First-principles data

| formula | symmetry | system | functional | remark | result |
|---|---|---|---|---|---|
| low-density amorphous InGaZnO4 (4.75 g/cm³) | - | O atom (bonded to 2 Ga; to 1 In and 2 Ga without the defect; 3.57 Å from the defect) at an O vacancy holding one H (charge -1; as H on metal; the missing O was bonded to 2 In and 1 Ga; nearest metals Ga at 1.9 Å, In at 2.0 Å, In at 2.2 Å, Zn at 3.3 Å and Zn at 3.4 Å) | HSE06 on r²SCAN geometries | such values missed their lab check; a learned potential made the glass; the structure isn't a minimum in HSE06; metals trap two of the electrons, and in HSE06 such forms are almost never as stable as charge +1 | C_Q (e²qQ/h) of ¹⁷O -4.84 MHz |
| gas-phase dissociation GaCpMe2 → GaCpMe + CH3 | - | - | ωB97M-V//ωB97X-D3(BJ) | not checked against measurements | bond dissociation energy at 0 K 3.11 eV |
| α-quartz silicon dioxide | - | point defect F_O, total spin moment of 0 μB in the +1 charge state and 1 μB in the 0 charge state | DFT (r2SCAN) | one charge is never the lowest (negative U); one vibration describes it poorly; such barriers missed their lab check, and real ones can be far lower | classical hole-capture energy barrier from the crossing of the configuration-coordinate curves, initial charge 0 0.58 eV |
| stepped 4H-SiC(000-1) surface with bilayer steps, H-terminated except at the reaction site | - | reaction CH3* + H* → CH4(g) (recombinative desorption) at two neighbouring atoms of a step's edge (Si-CH3 and Si-H), 2.62 nm² supercell | r²SCAN+rVV10 | - | TS distance between the C and H atoms that become bonded 1.25 Å; TS bond length of the Si–C bond that is cleaved 2.29 Å; TS bond length of the Si–H bond that is cleaved 2.11 Å; νi(TS), lower bound 601 cm⁻¹ |
| homogeneous gas reaction AlH(CH3)2 + Cl → AlH(CH2)(CH3) + HCl (abstraction by Cl) | - | - | r²SCAN-D4//ωB97X-D3(BJ) | - | enthalpy change from reactants to products at 298 K -34.1 kJ/mol |
| Si(100) (2×1) surface with two H per dimer, one on each dimer atom | - | reaction Si-H* + SiMe3(OMe) → Si-SiMe3* + MeOH (ligand exchange on a hydrogen-ended surface), 1.18 nm² supercell | ωB97M-V//r²SCAN+rVV10 with a CCSD(T) cluster correction | not checked against measurements | binding energy before reaction (negative if bound) -0.42 eV; energy of the separated products relative to the separated reactants 0.60 eV; reaction energy to the adsorbed product state, referenced to the separated reactants, before desorption 0.31 eV; energy needed to release the adsorbed product into the gas phase 0.29 eV |
| O at a (11-24)[1-100] STGB in hcp Ru | - | interstitial solute, 3.1×10¹⁴ atoms/cm² | PBEsol + Landauer transport | the same calculation in r2SCAN missed its lab check on pure metals' clean boundaries; may not be converged | segregation-induced change in GB specific resistance -0.14 fΩ m²; specific resistance 0.601 fΩ m²; ⟨R⟩, average electron reflection probability 51.3 %; Landauer conductance per unit cross-sectional area 0.8533 ×10¹⁵ S/m² |
| glassy HfO2 | - | reaction Hf-O + NH3 → Hf-NH2 + H-O of one molecule with one Hf-O bond, attack on Hf bonded to 6 O, cleaving one typical 2.25 Å bond to O that links 3 Hf, at 106° and 140° to that bond | transition-state theory on r²SCAN+rVV10 | not checked against measurements; a learned potential made the glass; other bonds change too; includes the molecule's move from another atom, where it may react more easily; the attacked bond doesn't fully break; no tunnelling or back reaction | base-10 logarithm of the ZPE-inclusive rate prefactor in s⁻¹ at 25 °C 14.9; base-10 logarithm of the ZPE-inclusive rate prefactor in s⁻¹ at 400 °C 13.9; base-10 logarithm of the ZPE-inclusive rate prefactor in s⁻¹ at 900 °C 13.5 |
| bare (110) face of RuAl | - | C atom (bonded to 2 O and C, and to Ru of the surface) of intact adsorbed EtCOOH, at a coverage of 1.00/nm² | r²SCAN ΔSCF on r²SCAN+rVV10 geometries | its lab check passed, but had no case like this | binding energy Eb of the carbon 1s level with respect to the Fermi energy after calibration to one experimental line 286.64 eV |
| decomposition of surface-bound CHCHCHCCH to surface-bound CHCHCHC and CH on silicon-terminated CoSi2(111) | - | - | r²SCAN+rVV10//rev-vdW-DF2 | not checked against measurements | reaction energy with each species adsorbed separately 1.46 eV |
| hydrogenated amorphous silicon carbonitride (SiCN:H) with 39% H (modelled as Si36N22C28H54) | - | reaction Si-N + HF → Si-F + H-N of one molecule with one Si-N bond, at one 1.73 Å bond picked as typical, with the attacked Si bonded to 1 H and 3 N, and the leaving N to 3 Si at angles of 100° and 131° to the bond | r²SCAN on r²SCAN+rVV10 geometries | barely checked against measurements; the glass is a bond-switching model; probably about 0.2 eV too low, to judge by coupled cluster on molecules; the attacked bond doesn't fully break; a higher saddle may lie on the way | ΔE‡ (relative to the separated gas molecule and glass) 0.97 eV; activation barrier ΔE‡ referenced to the molecule's most stable precursor state at the bond 1.42 eV |
| clean Mo(110) | - | F atom (in F5W; bonded to W) of the adsorbed product of the step WF6 → WF5* + F*, at a coverage of 0.89/nm² | RPBE ΔSCF on r²SCAN+rVV10 geometries | its lab check passed, but had no case like this; the product may have lower forms; a charge-transfer final state, so the main line may lie higher | binding energy Eb of the fluorine 1s level with respect to the Fermi energy after calibration to one experimental line 683.24 eV |
| wurtzite AlN alloyed with Zn and Ge at 4.17% and 4.17% of the cation sites, respectively | - | 0 GPa, Al44Zn2Ge2N48 quasirandom supercell, single configuration, one polar domain | DFT (r2SCAN) | not checked against measurements | elastic tensor component C11 398 GPa; elastic tensor component C12 136 GPa; elastic tensor component C13 104 GPa; elastic tensor component C33 384 GPa; elastic tensor component C44 119 GPa |
| ZrIrSi | Pnma | r²SCAN meta-GGA geometry, axes labelled c, a, b from longest to shortest | r²SCAN + Boltzmann transport with a constant mean free path | not checked against measurements | transverse orbital magnetoresistance ratio averaged over three axes for field times mean free path of 100 T nm 1.1 %; transverse orbital magnetoresistance ratio averaged over three axes for field times mean free path of 1000 T nm 34 %; orbital Δρ/ρ (B ∥ I, three-axis average, Bℓ = 100 T nm) 0.77 %; orbital Δρ/ρ (B ∥ I, three-axis average, Bℓ = 1000 T nm) 18 % |
| AlH2(Me-amd) adsorbed on Al/Co-terminated CoAl(110) | - | Me-amd: N,N'-dimethylacetamidinate | RPBE//rev-vdW-DF2 | the same calculation in rev-vdW-DF2 missed its lab check | adsorption energy (negative values indicate binding) -2.82 eV; E_f (vs. Al(s), CH4(g), NH3(g), H2(g)) 2.17 eV |
| amorphous 3:1:2 indium-gallium-zinc oxide | - | O atom (bonded to 4 In at 2.09 to 2.40 Å), defect-free, melt-quenched sample 6 | DFT (r2SCAN) | such values missed their lab check; a learned potential made the glass | C_Q (e²qQ/h) of ¹⁷O 1.93 MHz; ηQ 0.55 |
| AlCl3* on Al/Rh-terminated RhAl(110) | - | - | r²SCAN+rVV10//rev-vdW-DF2 | the same calculation in rev-vdW-DF2 missed its lab check on binding energies | harmonic ΔG_ads at 200 °C, 10 Pa -0.90 eV; harmonic ΔG_ads at 300 °C, 10 Pa -0.65 eV; harmonic ΔG_ads at 400 °C, 10 Pa -0.41 eV |
| reactant complex of the gas-phase ligand exchange Ni(CH2CHCH2)Cp + Al(CH3)2Cl → NiCpCl + Al(CH2CHCH2)(CH3)2 | - | spin-zero state | ωB97X-D3(BJ) | spin-contaminated | entropy difference ΔS vs. free reactants (298 K, 1 bar) -188.8 J/(mol K); bond length d_Ni–Al of the additional bond between the two reacting species 2.92 Å; MBO of the extra Ni–Al bond between the two reactants 0.12; bond length d_C–Al of the additional bond between the two reacting species 2.75 Å; MBO of the extra C–Al bond between the two reactants 0.15; sum of Hirshfeld charges on the atoms of the first reactant 0.23 e |
| gas-phase electron-impact dissociative ionization e + WHCl → WCl⁺ + H + 2e | - | - | CCSD(T)//ωB97X-D3(BJ) | not checked against measurements | thermodynamic energy threshold E_thr at 0 K 10.87 eV |
| interstitial O near the interface of amorphous Al2O3 on amorphous InGaZnO4 | - | 5.0 Å into the amorphous Al2O3 from interface 2, bonded to 2 Al + 1 O at charge 0, bonded to 3 Al at charge -2 | hybrid DFT (HSE06) | one site in one model | net spin moment, q = -1 1 μ_B; shortest bond length of the O atom, to Al, charge state -1 1.751 Å; IAO atomic charge of O for the defect in charge state -1 -0.92 e; largest atomic Hirshfeld spin population, on O, charge state -1 0.56 μ_B |
| gaseous CoOCl2⁻ | - | quintet, anion of: dichlorooxocobalt | ωB97X-D3(BJ) | - | harmonic wavenumber of normal mode 1 of 6 in order of increasing frequency 99 cm⁻¹; harmonic wavenumber of normal mode 2 of 6 in order of increasing frequency 140 cm⁻¹; harmonic wavenumber of normal mode 3 of 6 in order of increasing frequency 162 cm⁻¹; harmonic wavenumber of normal mode 4 of 6 in order of increasing frequency 312 cm⁻¹; harmonic wavenumber of normal mode 5 of 6 in order of increasing frequency 348 cm⁻¹; harmonic wavenumber of normal mode 6 of 6 in order of increasing frequency 891 cm⁻¹ |
| bare Cu(111) | - | reaction PhCOOH → C7H5O2* + H* (by O-H scission; PhCOOH = benzoic acid), 0.88 nm² cell | rev-vdW-DF2//r²SCAN+rVV10 | r2SCAN+rVV10 missed its lab check on barriers | activation barrier relative to the adsorbed state 0.80 eV; energy of the transition state with respect to the separated reactants 0.13 eV |
| Bi_i in amorphous Al2O3 | - | mean over the most stable site of each cell | PBEsol on r²SCAN geometries | not checked against measurements; a learned potential made the glass | (+3/+1) transition level above the valence band 1.64 eV; (+1/-1) transition level above the valence band 2.70 eV |
| surface reaction SiHCl* → SiH* + Cl* on the Si-terminated PtSi(011) surface (axes b < a < c) | - | - | harmonic transition-state theory on optB88-vdW//rev-vdW-DF2 | the same calculation in rev-vdW-DF2 missed its lab check on barriers | lg(k_fwd/s⁻¹) at 200 °C 8.0; lg(k_fwd/s⁻¹) at 300 °C 8.7; lg(k_fwd/s⁻¹) at 400 °C 9.3; lg(k_rev/s⁻¹) at 300 °C, site-normalised, unit coverages 5.6 |